Computed values

[WC] Ta2NbSi6 (C222), +1% biaxial strain in the (001) plane (remark: doubtful: the average over energy may be far from the value at the Fermi level itself, and can even change the other way): electronic density of states near the Fermi level (within about 0.2 eV) = 0.362 states/eV per atom
[PBEsol] Al₃CuIrMo₃ (P3m1), -1% isotropic strain within the (0001) plane: electronic density of states near the Fermi level (within about 0.2 eV) = 0.552 states/eV per atom, strain energy = 3.448 meV/atom, average in-plane normal stress (+ tensile, − compressive) = -3.563 GPa
[r2SCAN] K₂MoO₆Ti (P4/mmm), at 5 gigapascals: electronic density of states near the Fermi level (within about 0.2 eV) = 0.091 states/eV per atom
[r2SCAN] Al₄IrNiPt₂ (Pmm2): electronic density of states near the Fermi level (within about 0.2 eV) = 0.312 states/eV per atom
[PBE] L12 In₃Y: electronic density of states near the Fermi level (within about 0.2 eV) = 0.450 states/eV per atom, shear modulus (VRH average) = 25.40 GPa, Young's modulus (Voigt–Reuss–Hill average) = 65.90 GPa, elastic constant C11 = 85.43 GPa, elastic constant C12 = 38.55 GPa, elastic constant C44 = 26.80 GPa
[PBE] TiMoCN (P3m1), +0.5% uniaxial strain along [1-100]: electronic density of states near the Fermi level (within about 0.2 eV) = 0.371 states/eV per atom, strain energy = 0.339 meV/atom, uniaxial stress (tension positive) = 2.254 GPa
[PBEsol] NbSSe, 2D slab, in-plane uniaxial ε = +4.5%, ⊥ shortest lattice translation: electronic density of states near the Fermi level (within about 0.2 eV) = 0.916 states/eV per atom, strain energy = 17.55 meV/atom, 2D uniaxial stress σ (positive in tension) = 3.890 N/m
[PBE] Fe₃Sn (Pm-3m): electronic density of states near the Fermi level (within about 0.2 eV) = 0.791 states/eV per atom, average electron speed at the Fermi level = 3.002 10⁵ m/s, spin polarization around the Fermi energy = -21.47 %, shear modulus (VRH average) = 59.23 GPa, Young's modulus (Voigt–Reuss–Hill average) = 153.3 GPa, elastic constant C11 = 166.7 GPa
[r2SCAN] GeIrNiSi (Pmc2₁), +3.6% [001] uniaxial strain: electronic density of states near the Fermi level (within about 0.2 eV) = 0.348 states/eV per atom, uniaxial stress (tension positive) = 6.832 GPa
[RPBE] Heusler Co₂SiV: electronic density of states near the Fermi level (within about 0.2 eV) = 0.786 states/eV per atom, average electron speed at the Fermi level = 2.076 10⁵ m/s, spin polarization around the Fermi energy = 80.70 %, maximum site-projected spin moment = 1.102 μ_B
[r2SCAN] CoAs (P63/mmc): electronic density of states near the Fermi level (within about 0.2 eV) = 0.594 states/eV per atom, average electron speed at the Fermi level = 5.081 10⁵ m/s
[r2SCAN] cubic perovskite BaFeO₃: electronic density of states near the Fermi level (within about 0.2 eV) = 0.139 states/eV per atom, spin polarization around the Fermi energy = 51.52 %, maximum site-projected spin moment = 3.413 μ_B
[r2SCAN] Bi₄CaCdMn₂ (Pmm2): electronic density of states near the Fermi level (within about 0.2 eV) = 0.318 states/eV per atom, maximum site-projected spin moment = 4.164 μ_B
[r2SCAN] CHfPbSn (P3m1): electronic density of states near the Fermi level (within about 0.2 eV) = 0.611 states/eV per atom
[PBEsol] silicon carbide (SiC) (Pmma): electronic density of states near the Fermi level (within about 0.2 eV) = 0.211 states/eV per atom
[LDA (VWN)] Mn₂NiPt (Pmmm): electronic density of states near the Fermi level (within about 0.2 eV) = 0.739 states/eV per atom, average electron speed at the Fermi level = 3.471 10⁵ m/s, spin polarization around the Fermi energy = -28.59 %, maximum site-projected spin moment = 3.500 μ_B